KLi2Pd2 (P4/nmm) by r2SCAN -> mean imaginary relative permittivity ε″ due to interband transitions in the 800–2500 nm range 7.6, mean absorption cross section per unit volume of a small sphere in water at wavelengths from 700 to 1350 nm 12.8 μm² per μm³, mean absorption cross section per unit volume of a small sphere in water at wavelengths from 400 to 700 nm 47.2 μm² per μm³
Ge₂TeBr₂ (R3̄m, No. 166), temperature: 600, doping: 20 by r2SCAN -> Fermi surface complexity factor at 600 K for an electron concentration of 10²⁰ cm⁻³ 3.2, n-type PF_best/PF_worst at 600 K and the optimal doping for the best axis 3.0, complexity factor (p-type, 10²⁰ carriers/cm³, 600 K) 1.1, thermoelectric power factor (PF) anisotropy ratio, best/worst axis, with hole doping optimised for the best axis (T = 600 K) 1.3, n-type power factor along the best axis relative to the polycrystalline average 1.29
BaZn₂ (Imma, No. 74) by r2SCAN -> total magnetic moment per atom 0.00 Bohr magnetons per atom
CaAsO₂Cl (P2₁/m, No. 11) by HSE06 -> computed min. direct gap 5.41 eV
NaGeP (P6₃mc, No. 186) by r²SCAN+rVV10 -> total magnetic moment per atom 0.00 Bohr magnetons per atom
POBr9 (P-1) by r²SCAN+D4 -> total magnetic moment per atom 0.00 Bohr magnetons per atom
NaBeP (P6₃/mmc, No. 194) by r2SCAN -> clamped-ion permittivity ε∞ computed with the r2SCAN functional 6.55
sodium trichloride (Pnma, No. 62) by r2SCAN -> computed min. direct gap 2.93 eV
YScCo4Si2B2 (P4/mmm) by PBEsol -> ωln 29.4 meV, λep⟨(ħω)²⟩ 381 meV²
Cs2TlAlCl6 (Fm-3m) by r²SCAN+rVV10 -> cell volume per atom 30.3 Å³ per atom
SrCuTeF (P4/nmm, No. 129) by r2SCAN -> total magnetic moment per atom 0.00 Bohr magnetons per atom
ScKrF3 (Pm-3m) by rev-vdW-DF2 -> cell volume per atom 14.8 Å³ per atom